r²SCAN run on RbBaHgBi [F-43m] finished: energy of formation = -0.73 eV/atom
r²SCAN run on GaHfZr2N4 [P2/m] (remark: without LO-TO splitting) finished: top optical phonon = 582 cm-1
HSE06 run on As1 H1 Rb2 Si1 [P21/m] finished: computed band gap = 1.11 eV
SevenNet-l3i5 (machine-learned potential) run on Cr6 Ti7 [R-3m] finished: volume = 14.5 Å³/atom
r²SCAN run on AuRhGeS4 [Imma], -0.75% biaxial strain in the (100) plane finished: volume = 18.4 Å³/atom
WC run on Cr5 Nb1 W4 [P4/mmm] finished: density of states within about 0.2 eV of the Fermi level = 0.677 states/eV per atom
PET-OMat-S (machine-learned potential) run on Zn3N2 [R-3c] finished: elastic constant C44 = 26.26 GPa, Poisson's ratio (Hill average) = 0.376, longitudinal speed of sound in a polycrystal = 5.360 km/s, transverse speed of sound in a polycrystal = 2.391 km/s, elastic Debye temperature = 353.5 K
r²SCAN+D3(BJ) run on S6 Sn1 Ta1 Zr1 [Cm] finished: energy of formation = -1.19 eV/atom
r²SCAN run on AgAu2Pb [Cmc21] (remark: doubtful: it relaxed to a cell whose proportions differ from the given one's by over 8%) finished: density of states within about 0.2 eV of the Fermi level = 0.398 states/eV per atom
PBEsol run on BaZnAlGa2 [Imm2] finished: energy of formation = -0.39 eV/atom
EAM (force field) run on Ag2 Co6 Fe1 Ni1 [Amm2] finished: volume = 12.5 Å³/atom
PBEsol run on Al1 In1 S5 Te1 [P1] finished: density = 3.537 g/cm³, mean distance to the nearest neighbour = 2.329 Å, lattice constant a = 6.378 Å, lattice constant b = 6.442 Å, lattice constant c = 6.474 Å, mean distance from the Al site to its 4 nearest neighbours = 2.310 Å
PBEsol run on Al1 Ni4 W1 [F-43m] (remark: without LO-TO splitting) finished: top optical phonon = 453 cm-1
r²SCAN run on Mo1 S6 Ta2, isolated sheet finished: density of states within about 0.2 eV of the Fermi level = 0.587 states/eV per atom
LDA run on Ge1 Nb2 Se2 [R-3m] finished: computed band gap = 0.00 eV
HSE06 run on Ca2 S1 Sb2 Sr2 [I4/mmm], keeping the Sr2Ca2Sb2Se lattice finished: mean distance to the nearest neighbour = 2.962 Å, mean distance from the S site to its 4 nearest neighbours = 2.662 Å